{"formula": "the gas-phase reaction MnBr(CO)5 → Mn(CO)5 + Br", "xc": "a collision-limit estimate on r2SCAN-D4//PBE0-D3(BJ)", "remark": "not checked against measurements", "log10 of the upper-bound first-order rate constant (s⁻¹) in the high-pressure limit at 200 °C": -11.1, "log10 of the upper-bound first-order rate constant (s⁻¹) in the high-pressure limit at 300 °C": -6.2, "log10 of the upper-bound first-order rate constant (s⁻¹) in the high-pressure limit at 400 °C": -2.7}
{"formula": "the gas-phase reaction [Y(NEt2)3]2 → 2 Y(NEt2)3", "xc": "a collision-limit estimate on r2SCAN-D4//PBE0-D3(BJ)", "remark": "not checked against measurements", "log10 of the upper-bound first-order rate constant (s⁻¹) in the high-pressure limit at 200 °C": -1.7, "log10 of the upper-bound first-order rate constant (s⁻¹) in the high-pressure limit at 300 °C": 2.1, "log10 of the upper-bound first-order rate constant (s⁻¹) in the high-pressure limit at 400 °C": 4.8}
{"formula": "the gas-phase reaction CoCp(CO)(PH3) → CoCp(CO) + PH3", "xc": "a collision-limit estimate on ωB97M(2)//PBE0-D3(BJ)", "remark": "not checked against measurements; far from the other functionals", "log10 of the upper-bound first-order rate constant (s⁻¹) in the high-pressure limit at 200 °C": -9.6, "log10 of the upper-bound first-order rate constant (s⁻¹) in the high-pressure limit at 300 °C": -4.7, "log10 of the upper-bound first-order rate constant (s⁻¹) in the high-pressure limit at 400 °C": -1.2}
{"formula": "gas-phase reaction In(MeCp) → In + MeCp", "xc": "a collision-limit estimate on r2SCAN-D4//PBE0-D3(BJ)", "remark": "not checked against measurements; spin-orbit coupling is treated only roughly", "log10 of the upper-bound first-order rate constant (s⁻¹) in the high-pressure limit at 200 °C": -15.0, "log10 of the upper-bound first-order rate constant (s⁻¹) in the high-pressure limit at 300 °C": -9.5, "log10 of the upper-bound first-order rate constant (s⁻¹) in the high-pressure limit at 400 °C": -5.6}